Simulation summary

rhombohedral Bi<sub>3</sub>O<sub>6</sub>Sc [R-3], Zn<sub>i</sub> by the study of a defect (r2SCAN, against HSE06's band edges) => defect formation enthalpy at mid-gap E<sub>F</sub> under the growth conditions most favourable to the defect 1.65 eV, interstitial formation energy at mid-gap (elemental reference) 0.51 eV
MgBeSn2As4 [I-4], Ag on Mg's site by the study of a defect (r2SCAN+rVV10, against HSE06's band edges) => defect formation enthalpy at mid-gap E<sub>F</sub> under the growth conditions most favourable to the defect 0.57 eV, E<sub>form</sub> (lowest-energy defect site, midgap E<sub>F</sub>, growth conditions favouring the defect) 0.57 eV
orthorhombic zirconium titanate (ZrTiO<sub>4</sub>) [P2<sub>1</sub>2<sub>1</sub>2], Cu<sub>i</sub> by the study of a defect (r2SCAN, against HSE06's band edges, with one trapped carrier's self-interaction removed) => defect formation enthalpy at mid-gap E<sub>F</sub> under the growth conditions most favourable to the defect 0.41 eV, interstitial formation energy at mid-gap (elemental reference) 0.41 eV
rhombohedral MgN<sub>2</sub>Ti [R-3m], Li<sub>Mg</sub> by the study of a defect (r2SCAN, against HSE06's band edges) => defect formation enthalpy at mid-gap E<sub>F</sub> under the growth conditions most favourable to the defect 0.81 eV
β-CdP2 [P43212], Ge on P's site by the study of a defect (r2SCAN, against HSE06's band edges) => defect formation enthalpy at mid-gap E<sub>F</sub> under the growth conditions most favourable to the defect 0.75 eV
cubic GeSc<sub>2</sub>Se<sub>4</sub> [Fd-3m], Mg<sub>Sc</sub> by the study of a defect (r2SCAN+rVV10, against HSE06's band edges) => defect formation enthalpy at mid-gap E<sub>F</sub> under the growth conditions most favourable to the defect -0.26 eV
tetragonal BCuHg<sub>2</sub>Se<sub>4</sub> [I-4], O<sub>i</sub> by the study of a defect (r2SCAN, against HSE06's band edges) => defect formation enthalpy at mid-gap E<sub>F</sub> under the growth conditions most favourable to the defect 2.78 eV, interstitial formation energy at mid-gap (elemental reference) -1.21 eV
monoclinic Cu<sub>2</sub>SSiTe<sub>3</sub>Zn [Cm], Sb<sub>Te</sub> by the study of a defect (r2SCAN, against HSE06's band edges) => defect formation enthalpy at mid-gap E<sub>F</sub> under the growth conditions most favourable to the defect 0.80 eV
cation-ordered orthorhombic zinc titanium nitride, Ga<sub>Ti</sub> by the study of a defect (r2SCAN, against HSE06's band edges) => defect formation enthalpy at mid-gap E<sub>F</sub> under the growth conditions most favourable to the defect 0.68 eV
SnWO4 [Pnna], interstitial Cu by the study of a defect (r2SCAN, against HSE06's band edges) => defect formation enthalpy at mid-gap E<sub>F</sub> under the growth conditions most favourable to the defect 0.84 eV, interstitial formation energy at mid-gap (elemental reference) 0.84 eV
hexagonal yttrium heptatantalate (YTa<sub>7</sub>O<sub>19</sub>) [P-6c2], Mg<sub>i</sub> by the study of a defect (r2SCAN, against HSE06's band edges) => defect formation enthalpy at mid-gap E<sub>F</sub> under the growth conditions most favourable to the defect -1.66 eV, interstitial formation energy at mid-gap (elemental reference) -3.89 eV
trigonal Al<sub>3</sub>Ca<sub>3</sub>O<sub>14</sub>SbSi<sub>2</sub> [P321], H<sub>i</sub> by the study of a defect (r2SCAN, against HSE06's band edges) => defect formation enthalpy at mid-gap E<sub>F</sub> under the growth conditions most favourable to the defect 0.48 eV
La3Al5O12 [Ia-3d], interstitial Cd by the study of a defect (r2SCAN, against HSE06's band edges, with one trapped carrier's self-interaction removed) => defect formation enthalpy at mid-gap E<sub>F</sub> under the growth conditions most favourable to the defect 3.36 eV, interstitial formation energy at mid-gap (elemental reference) 3.36 eV
Ga4SnSb2Te [I-42m], interstitial Ca by the study of a defect (r2SCAN+rVV10, against HSE06's band edges) => defect formation enthalpy at mid-gap E<sub>F</sub> under the growth conditions most favourable to the defect 2.70 eV, interstitial formation energy at mid-gap (elemental reference) -0.32 eV
rhombohedral aluminum monosulfide (AlS) [R3m], Ag<sub>i</sub> by the study of a defect (r2SCAN+rVV10, against HSE06's band edges) => defect formation enthalpy at mid-gap E<sub>F</sub> under the growth conditions most favourable to the defect 1.24 eV, interstitial formation energy at mid-gap (elemental reference) 1.15 eV
β-magnesium silicide, Ni<sub>i</sub> by the study of a defect (r2SCAN, against HSE06's band edges) => defect formation enthalpy at mid-gap E<sub>F</sub> under the growth conditions most favourable to the defect 1.96 eV, interstitial formation energy at mid-gap (elemental reference) 1.20 eV